tetragonal I6Na2Po [I4/m] by DFT (PBEsol) → density 4.707 g/cm³, mean distance to the nearest neighbour 3.088 Å, lattice constant a 7.938 Å, lattice constant c 11.38 Å, mean distance from the Na site to its 8 nearest neighbours 3.714 Å
In3Ga2AlP6 [C222] by r2SCAN meta-GGA → density 4.206 g/cm³, mean distance to the nearest neighbour 2.426 Å, lattice constant a 5.666 Å, lattice constant b 17.00 Å, lattice constant c 5.712 Å, mean distance from the P site to its 4 nearest neighbours 2.462 Å
Ge2TeSe3 [P-3m1] by rVV10 → density 5.771 g/cm³, mean distance to the nearest neighbour 2.777 Å, lattice constant a 8.008 Å, lattice constant c 5.282 Å, mean distance from Te to its 3 nearest neighbours 2.903 Å
tetragonal Hg2MgSnTe4 [I-4] by HSE06 hybrid DFT → density 5.821 g/cm³, mean distance to the nearest neighbour 2.863 Å, lattice constant a 6.708 Å, lattice constant c 13.37 Å, mean distance from the Sn site to its 4 nearest neighbours 3.086 Å
CuSnPTe [R3m] by r2SCAN meta-GGA → density 5.496 g/cm³, mean distance to the nearest neighbour 2.401 Å, lattice constant a 4.172 Å, lattice constant c 20.49 Å, mean distance from the P site to its first shell of neighbours 2.223 Å
Ni2Sn [Fd-3m] by r2SCAN meta-GGA → density 9.533 g/cm³, mean distance to the nearest neighbour 2.581 Å, lattice constant a 6.903 Å, mean distance from the Sn site to its 16 nearest neighbours 2.894 Å
hcp Sc by r2SCAN meta-GGA → density 2.997 g/cm³, mean distance to the nearest neighbour 3.230 Å, lattice constant a 3.329 Å, lattice constant c 5.191 Å, mean distance from Sc to its 12 nearest neighbours 3.279 Å; vs measured: density 3 g/cm³ (α, 300 K), a = 3.309, c = 5.256 Å (hcp)
hexagonal ordered Mg0.75Cd0.25O [P-6m2] by HSE06 hybrid DFT → density 4.172 g/cm³, mean distance to the nearest neighbour 2.061 Å, lattice constant a 3.622 Å, lattice constant c 8.733 Å, mean distance from the Cd site to its 5 nearest neighbours 2.189 Å
rhombohedral F6FePb [R-3] by DFT (PBEsol) → density 4.205 g/cm³, mean distance to the nearest neighbour 1.916 Å, lattice constant a 5.950 Å, lattice constant c 14.57 Å, mean distance from the Fe site to its 6 nearest neighbours 1.853 Å
monoclinic ordered CuGaTe1.5Se0.5 [C2] by r2SCAN meta-GGA → density 5.838 g/cm³, mean distance to the nearest neighbour 2.490 Å, lattice constant a 13.15 Å, lattice constant b 5.935 Å, lattice constant c 5.926 Å, β of the conventional cell 116.4 °
Li2O [P42/mnm], started as Pnnm by DFT (PBEsol) → density 1.760 g/cm³, mean distance to the nearest neighbour 1.890 Å, lattice constant a 4.288 Å, lattice constant c 3.065 Å, shortest distance from Li to another atom 1.890 Å; vs measured: Li2O (Fm-3m): density 2010 kg/m³ (298 K, theoretical density)
orthorhombic GaNb3 [Pmmn] by r2SCAN meta-GGA → density 8.356 g/cm³, mean distance to the nearest neighbour 2.696 Å, lattice constant a 4.683 Å, lattice constant b 5.485 Å, lattice constant c 5.392 Å, mean distance from the Nb site to its 12 nearest neighbours 2.925 Å
cubic AgPtTa6 [Pm-3] by r2SCAN meta-GGA → density 16.53 g/cm³, mean distance to the nearest neighbour 2.650 Å, lattice constant a 5.186 Å, mean distance from the Ta site to its 14 nearest neighbours 3.014 Å
hexagonal SW [P-6m2] by r2SCAN meta-GGA → density 12.43 g/cm³, mean distance to the nearest neighbour 2.477 Å, lattice constant a 3.142 Å, lattice constant c 3.374 Å, mean distance from the W site to its 6 nearest neighbours 2.477 Å
AuZn4 [I4/mmm] by r2SCAN meta-GGA → density 10.12 g/cm³, mean distance to the nearest neighbour 2.627 Å, lattice constant a 3.355 Å, lattice constant c 13.36 Å, mean distance from the Zn site to its 12 nearest neighbours 2.816 Å
cubic Cr2MnTa [F-43m] by r2SCAN meta-GGA → density 11.07 g/cm³, mean distance to the nearest neighbour 2.549 Å, lattice constant a 5.886 Å, mean distance from the Ta site to its 8 nearest neighbours 2.549 Å
rhombohedral ordered Ba0.5Ca0.5S [R-3m] by r2SCAN meta-GGA → density 3.599 g/cm³, mean distance to the nearest neighbour 2.980 Å, lattice constant a 4.275 Å, lattice constant c 21.13 Å, mean distance from the Ba site to its 6 nearest neighbours 3.147 Å
tetragonal Ge4HfMoNi2 [P4mm] by r2SCAN meta-GGA → density 9.485 g/cm³, mean distance to the nearest neighbour 2.510 Å, lattice constant a 3.677 Å, lattice constant c 8.838 Å, mean distance from the Mo site to its 12 nearest neighbours 2.797 Å
tetragonal Ge2LaNiZn [I-4m2] by r2SCAN meta-GGA → density 7.459 g/cm³, mean distance to the nearest neighbour 2.617 Å, lattice constant a 4.186 Å, lattice constant c 10.37 Å, mean distance from the Ni site to its 4 nearest neighbours 2.464 Å
K2CaCd2Te4 [C2/m] by r2SCAN meta-GGA → density 4.476 g/cm³, mean distance to the nearest neighbour 3.033 Å, lattice constant a 17.18 Å, lattice constant b 4.562 Å, lattice constant c 8.585 Å, β of the conventional cell 109.8 °
tetragonal AgGaGe2Sr [I-4m2] by DFT (PBEsol) → density 6.457 g/cm³, mean distance to the nearest neighbour 2.727 Å, lattice constant a 4.471 Å, lattice constant c 10.56 Å, mean distance from the Ag site to its 8 nearest neighbours 2.899 Å
orthorhombic BiCaMgPSr [Cmc2_1] by r2SCAN meta-GGA → density 4.428 g/cm³, mean distance to the nearest neighbour 2.819 Å, lattice constant a 4.463 Å, lattice constant b 16.89 Å, lattice constant c 7.799 Å, mean distance from Bi to its 8 nearest neighbours 3.246 Å
Mg3AuCu2 [P-3m1] by r2SCAN meta-GGA → density 6.876 g/cm³, mean distance to the nearest neighbour 2.706 Å, lattice constant a 4.483 Å, lattice constant c 5.508 Å, mean distance from the Au site to its 8 nearest neighbours 2.755 Å
Ba3SrAg4Se6 [Cm] by HSE06 hybrid DFT → density 5.948 g/cm³, mean distance to the nearest neighbour 2.870 Å, lattice constant a 16.27 Å, lattice constant b 4.396 Å, lattice constant c 12.96 Å, β of the conventional cell 122.2 °
LuTaO4 [Cmc21] by r2SCAN meta-GGA → density 8.941 g/cm³, mean distance to the nearest neighbour 1.989 Å, lattice constant a 3.808 Å, lattice constant b 15.32 Å, lattice constant c 5.349 Å, mean distance from the Lu site to its 9 nearest neighbours 2.565 Å; vs measured: LuTaO4 (phase not stated): density 9.75 g/cm³
tetragonal ordered Mg0.5Zn0.5S [P-4m2] by r2SCAN meta-GGA → density 3.036 g/cm³, mean distance to the nearest neighbour 2.372 Å, lattice constant a 3.896 Å, lattice constant c 5.540 Å, shortest distance from Zn to another atom 2.352 Å
rhombohedral Al6As7B [R3m] by r2SCAN meta-GGA → density 3.819 g/cm³, mean distance to the nearest neighbour 2.374 Å, lattice constant a 3.936 Å, lattice constant c 67.80 Å, mean distance from the As site to its first shell of neighbours 2.413 Å
cubic LiPtTiTl [F-43m] by r2SCAN meta-GGA → density 11.58 g/cm³, mean distance to the nearest neighbour 2.766 Å, lattice constant a 6.387 Å, mean distance from the Tl site to its 8 nearest neighbours 2.766 Å
LiSrCuCl6 [P312] by r2SCAN meta-GGA → density 2.845 g/cm³, mean distance to the nearest neighbour 2.436 Å, lattice constant a 6.336 Å, lattice constant c 6.227 Å, mean distance from Cl to its 2 nearest neighbours 2.432 Å
tetragonal Ag4Rh [I4/m] by r2SCAN meta-GGA → density 10.78 g/cm³, mean distance to the nearest neighbour 2.831 Å, lattice constant a 6.361 Å, lattice constant c 4.069 Å, mean distance from Ag to its 12 nearest neighbours 2.857 Å
ZrW2B2 [I4/mmm] by DFT (PBEsol) → density 12.35 g/cm³, mean distance to the nearest neighbour 2.210 Å, lattice constant a 3.605 Å, lattice constant c 9.946 Å, mean distance from the W site to its 8 nearest neighbours 2.481 Å
orthorhombic BaCdInPt2 [F222] by DFT (PBEsol) → density 10.76 g/cm³, mean distance to the nearest neighbour 2.838 Å, mean distance from Cd to its 4 nearest neighbours 2.766 Å